Computed values

| compound | symmetry | case | functional | remark | result |
|---|---|---|---|---|---|
| Sn$_2$Mo$_2$S$_5$Se$_3$ | Cm | free-standing 2D crystal, 1 monolayer | HISS | doubtful | ionization energy 6.1 eV |
| La$_3$AuZn$_2$(1 1 0) slab | P4/mmm | slab thickness = 10.5 Å | rMS-RPBEl | - | density of states within about 0.2 eV of the Fermi level 0.875 states/eV per atom |
| TiV$_2$C$_2$(0 1 0) slab | Immm | slab thickness = 8.0 Å | DFT-LDA | doubtful: it includes the strain energy of another functional's geometry | surface energy 2.7 J/m2 |
| MgCd$_2$Ga | Cmcm | - | PET-OMat-S (machine-learned potential) | - | volume 21 Å³/atom |
| L12 YPd$_3$(1 1 1) slab | Pm$\bar{3}$m | slab thickness = 7.0 Å | DFT-LDA | - | work function 4.5 eV |
| VCo$_2$NiSi$_5$ | P3m1 | In substitutional on Si ($\mathrm{In_{Si}}$) (site 1 of 5), sublattice concentration 1/20 | r²SCAN-L | - | density of states within about 0.4 eV of the Fermi level 0.328 states/eV per atom |
| LiInSi2O6 | C2/c | - | hybrid DFT (HSE06) | - | computed smallest direct gap 5.816 eV |
| Ti$_2$Co(1 1 0) slab | I4/mmm | slab thickness = 10.4 Å | BEEF-vdW | doubtful: it includes the strain energy of another functional's geometry | surface energy 2.1 J/m2 |
| disilicon dinitride oxide | Cmc2$_1$ | - | DD-r²SCANH | - | computed widest gap near the Fermi level 8.010 eV; computed gap between filled and empty levels 8.010 eV |
| Hf$_2$BN | Cmcm | neutral vacant Hf site ($\mathrm{Va_{Hf}}$) (7-fold site), 32-atom host supercell, chemical potentials taken from the elemental phases | DFT (PBEsol) | - | formation energy 4.5 eV |
| magnesium nitride | Ia$\bar{3}$ | In substitutional on Mg ($\mathrm{In_{Mg}}$), sublattice concentration 1/24 | DFT (r2SCAN) | - | lattice constant a 9.979 Å; mean distance from the doped site to its 4 nearest neighbours 2.245 Å; change in volume per atom 1.878 % |
| Ti$_5$VRh$_6$(0 0 1) slab | Immm | slab thickness = 6.0 Å | DFT (r2SCAN) | - | mean distance to the nearest neighbour 2.574 Å; distance between the film's outermost nuclei 4.406 Å; shortest distance between two atoms 2.521 Å |
| Ti$_2$InN MAX phase(10$\bar{1}$0) slab | - | slab thickness = 5.3 Å | DFT (PBEsol) | - | work function 4.0 eV |
| La$_2$Y$_2$Sn$_2$O | I4/mmm | neutral vacant Y site ($\mathrm{Va_{Y}}$), 35-atom host supercell, chemical potentials taken from the elemental phases | SevenNet-l3i5 (machine-learned potential) | - | formation energy 1.3 eV |
| D019 MoIr$_3$(0001) slab | - | slab thickness = 8.7 Å | r²SCAN+SOC | - | work function 5.4 eV |
| rock-salt ZnO | Fm-3m | neutral O vacancy, 32-atom cell | DFT (r2SCAN) | - | mean outward shift of the defect site's first shell of neighbours -0.066 Å; largest shift of a host atom 0.066 Å |
| HfTaMn$_2$(1 1 0) slab | P4/mmm | slab thickness = 8.7 Å | PBEsol+DMFT | - | largest lasting moment of a d shell in the paramagnet 1.245 μB; largest instantaneous moment of a d shell 2.307 μB; mass enhancement of the quasiparticles 1.885 |
| Mg$_3$Y$_3$Ir$_2$Zn | P31m | Zr substitutional on Y ($\mathrm{Zr_{Y}}$), sublattice concentration 1/9 | r²SCAN+rVV10 | - | density of states within about 0.4 eV of the Fermi level 0.624 states/eV per atom |
| Ru$_2$CoAl$_3$ | P4/mmm | neutral vacant Al site ($\mathrm{Va_{Al}}$) (8-fold site), 24-atom host supercell, chemical potentials taken from the elemental phases | MACE-MPA-0 (machine-learned potential) | - | formation energy 3.8 eV |
| NaLiZnSe2 (010) | No. 12 | 8.1 Å thin film | HISS | - | ionization energy 5.7 eV |
| Hf$_5$BN$_4$ | I4/m | O substitutional on N ($\mathrm{O_{N}}$), sublattice concentration 1/12 | DFT (PBEsol) | - | substitution energy -1.2 eV |
| Hf$_2$Zn$_2$Ga(1 1 0) slab | Cmmm | slab thickness = 8.0 Å | HSE12+SOC | - | work function 3.8 eV |
| Ca$_2$PbBr$_6$ | C2/m | free-standing 2D crystal, 1 monolayer | r²SCAN+rVV10+SOC | doubtful: it includes the strain energy of another functional's geometry | formation energy -2.0 eV/atom |
| LiSc$_2$NbN$_4$ | Fmm2 | C substitutional on N ($\mathrm{C_{N}}$) (next to 1 Li, 1 Nb and 4 Sc), sublattice concentration 1/16 | hybrid DFT (HSE06) | doubtful: the k-mesh, or the interpolation on it, may be too coarse | computed widest gap near the Fermi level 1.549 eV |